## Pd2AuCuSn4 (space group P-3m1)
DFT-PBEsol results
remark: without LO-TO splitting
ω_max(Γ): 221 cm⁻¹

## trigonal K1 Pb2 Rb1 Sb2 (space group P3m1)
PET-MAD-S 1.6 (machine-learned potential) results
remark: without LO-TO splitting
ω_max(Γ): 144 cm⁻¹

## α-Co (space group P63/mmc)
DFT-PBEsol results
remark: without LO-TO splitting
ω_max(Γ): 271 cm⁻¹

## tetragonal Ir8 Mg1 (space group I4/mmm)
GFN1-xTB (tight binding) results
remark: without LO-TO splitting
ω_max(Γ): 187 cm⁻¹

## tetragonal Fe2 Hf2 In1 (space group P4/mbm)
MACE-MPA-0 (machine-learned potential) results
remark: without LO-TO splitting
ω_max(Γ): 225 cm⁻¹

## tetragonal Gd1 Ge2 Zn2 (space group I4/mmm)
PET-OMat-S (machine-learned potential) results
remark: without LO-TO splitting
ω_max(Γ): 225 cm⁻¹

## Ir2NiCuAl4 (space group Amm2)
PET-OMat-S (machine-learned potential) results
remark: without LO-TO splitting
ω_max(Γ): 373 cm⁻¹

## tetragonal Al3 Sc2 Ti2 W1 (space group I-4m2)
PET-OMat-S (machine-learned potential) results
remark: without LO-TO splitting
ω_max(Γ): 340 cm⁻¹

## tetragonal Al3 Mn2 Ru1 (space group P4/mmm)
DFT-PBEsol results
remark: without LO-TO splitting
ω_max(Γ): 352 cm⁻¹

## Na2AgAuS2 (space group P-6m2)
PET-OMat-S (machine-learned potential) results
remark: without LO-TO splitting
ω_max(Γ): 213 cm⁻¹

## orthorhombic ordered GeSe0.5S1.5 (space group Pmc21)
PET-OMat-S (machine-learned potential) results
remark: without LO-TO splitting
ω_max(Γ): 456 cm⁻¹

## trigonal Cl6 Cs1 Ir1 Zn1 (space group P312)
SevenNet-l3i5+D3(BJ) (machine-learned potential) results
remark: without LO-TO splitting
ω_max(Γ): 330 cm⁻¹

## orthorhombic La4 S1 Se2 W1 (space group Fmmm)
SevenNet-l3i5 (machine-learned potential) results
remark: without LO-TO splitting
ω_max(Γ): 231 cm⁻¹

## orthorhombic Cd1 Cs1 Mg3 P3 (space group Pmm2)
MACE-MPA-0 (machine-learned potential) results
remark: without LO-TO splitting
ω_max(Γ): 319 cm⁻¹

## rhombohedral Au1 Ga4 Mg5 (space group R-3m)
PET-MAD-S 1.6 (machine-learned potential) results
remark: without LO-TO splitting
ω_max(Γ): 274 cm⁻¹

## cubic Fe4 Mg1 Ti1 (space group F-43m)
DFT (LDA) results
remark: without LO-TO splitting
ω_max(Γ): 404 cm⁻¹

## tetragonal Mn1 Ru5 Si4 (space group P4/mmm)
PET-OMat-S (machine-learned potential) results
remark: not the ground state; without LO-TO splitting
ω_max(Γ): 455 cm⁻¹

## monoclinic C5H7N3O3 (space group P21/c), under 4 GPa
rVV10 results
remark: without LO-TO splitting
ω_max(Γ): 3162 cm⁻¹

## rhombohedral Co3 Mo2 (space group R-3m)
PET-OMat-S (machine-learned potential) results
remark: without LO-TO splitting
ω_max(Γ): 245 cm⁻¹

## tetragonal Co4 Cu1 Pt5 (space group P4/mmm)
DFT (LDA) results
remark: without LO-TO splitting
ω_max(Γ): 275 cm⁻¹

## tetragonal F1 Nb1 O3 Rb2 (space group I4mm)
vdW-DF2 results
remark: without LO-TO splitting
ω_max(Γ): 733 cm⁻¹

## hexagonal Ni2 Sn1 Zr1 (space group P63/mmc)
SevenNet-l3i5 (machine-learned potential) results
remark: without LO-TO splitting
ω_max(Γ): 194 cm⁻¹

## tetragonal In1 Sb2 Sn1 (space group P4/mmm)
PET-OMAD-S (machine-learned potential) results
remark: without LO-TO splitting
ω_max(Γ): 131 cm⁻¹

## Os2BC (space group P-6m2)
SevenNet-l3i5 (machine-learned potential) results
remark: without LO-TO splitting
ω_max(Γ): 651 cm⁻¹

## tetragonal Pd5 Se1 Y1 (space group P4/mmm)
MACE-MPA-0 (machine-learned potential) results
remark: without LO-TO splitting
ω_max(Γ): 166 cm⁻¹

## tetragonal Al8 Ga4 La2 Ni1 Pt1 (space group I4/mmm)
PET-OMat-S (machine-learned potential) results
remark: without LO-TO splitting
ω_max(Γ): 340 cm⁻¹

## monoclinic C1 F4 (space group C2/c)
vdW-DF2 results
remark: without LO-TO splitting
ω_max(Γ): 1169 cm⁻¹

## rhombohedral Au1 Pd3 Sn6 (space group R-3m)
DFT-PBEsol results
remark: without LO-TO splitting
ω_max(Γ): 179 cm⁻¹

## tetragonal Ag1 Mg1 Pd2 (space group P4/mmm)
MACE-MPA-0 (machine-learned potential) results
remark: without LO-TO splitting
ω_max(Γ): 224 cm⁻¹

## trigonal Al3 Pt2 (space group P-3m1), uniaxial [0001] strain of +2.4%
DFT-PBEsol results
remark: without LO-TO splitting
ω_max(Γ): 337 cm⁻¹

## trigonal C4 Mo2 Ta1 W1 (space group P3m1)
MACE-MPA-0 (machine-learned potential) results
remark: without LO-TO splitting
ω_max(Γ): 597 cm⁻¹

## cubic Mo1 Nb4 Ti1 (space group F-43m)
hybrid DFT (HSE06) results
remark: without LO-TO splitting
ω_max(Γ): 357 cm⁻¹